DFT results

Task: estimate the PBE+D3 result for GeSiO4 (Cmmm).
Answer: computed smallest direct gap 2.341 eV

Task: estimate the HSE06 hybrid DFT result for MgS2 (No. 166).
Answer: computed smallest direct gap 2.178 eV

Task: estimate the HSE06@PBE result for zinc-blende indium monophosphide(110) (No. 216) (d_slab = 22.9 Å).
Answer: computed smallest direct gap 1.569 eV
Experimentally, bulk InP (cubic (-43m), F-43m) has a band gap of 1.35 eV.

Task: estimate the HSE06 hybrid DFT result for rock-salt lithium chloride(110) (d_slab = 9.0 Å).
Answer: computed smallest direct gap 6.147 eV
Experimentally, bulk LiCl (Fm-3m) has a band gap of 9.5 eV (approximate, exciton absorption not clearly separated, optical absorption).